DFT results

Q: What does PBEsol give for MoCr₃B₄ in Amm2?
A: The density of states within about 0.4 eV of the Fermi level is 0.627 states/eV per atom.

Q: What does LDA give for Pt₃S₂Se₄ in P3m1?
A: The density of states within about 0.4 eV of the Fermi level is 0.211 states/eV per atom.

Task: estimate the WC result for Pt4GeSi3 in Pm.
Answer: density of states within about 0.4 eV of the Fermi level 0.264 states/eV per atom

Task: estimate the PBE result for the point defect V_N (q = 0) (site 3 of 4) in HfTi₂N₃ in P2/m (periodic cell with 24 atoms).
Answer: density of states within about 0.4 eV of the Fermi level 0.416 states/eV per atom

Q: What does revTPSS give for RuNiSi₂ in P4/mmm?
A: The density of states within about 0.4 eV of the Fermi level is 0.360 states/eV per atom.

Q: What does RPBE give for a neutral Zr interstitial in ZrSnTe in P4/nmm (24-atom cell)?
A: The density of states within about 0.4 eV of the Fermi level is 0.505 states/eV per atom.

Q: What does PBEsol give for the point defect Mn_Cu in Hf₂AuCuSi₄ in P4̄m2 (1-in-4 replacement) (remark: doubtful)?
A: The density of states within about 0.4 eV of the Fermi level is 0.435 states/eV per atom, the net spin moment of the cell is 0.001 μB, the largest spin moment on one atom is 0.000 μB and the spin polarisation near the Fermi level is -0.46 %.

Q: What does LDA give for the point defect Sc_Zr in C15 ZrMo₂ in Fd3̄m (1-in-8 replacement)?
A: The density of states within about 0.4 eV of the Fermi level is 0.694 states/eV per atom.

Q: What does PBE give for Fe substituting for Co (site 2 of 2) in dhcp Co in P63/mmc (6.25% Fe)?
A: The density of states within about 0.4 eV of the Fermi level is 1.034 states/eV per atom, the spin polarisation near the Fermi level is -59.23 %, the net spin moment of the cell is 26.55 μB and the largest spin moment on one atom is 2.558 μB.

Task: estimate the PBE result for stage-1 LiC₆.
Answer: density of states within about 0.4 eV of the Fermi level 0.165 states/eV per atom

Q: What does WC give for TaNbS₄ in P2/m?
A: The density of states within about 0.4 eV of the Fermi level is 0.503 states/eV per atom.

Q: What does r2SCAN give for the point defect Vac_C (q = 0) (next to 6 V) in TiVRuC in P3̄m1 (periodic cell with 32 atoms)?
A: The density of states within about 0.4 eV of the Fermi level is 0.717 states/eV per atom.